Computed values

formula & case & method & vacuum work function [eV] \\
\hline
ThSb & thin (001)-oriented layer, around 13 Å in thickness & rev-vdW-DF2 & 3.80 \\